| compound | space group | system | method | remark | result |
|---|---|---|---|---|---|
| Al4Sb3As | P-43m | - | GGA-PBE | doubtful | static permittivity 13 |
| GeReSe4 | P3m1 | at 0.5 GPa | r2SCAN+rVV10 | - | net moment 0.1 μB per atom |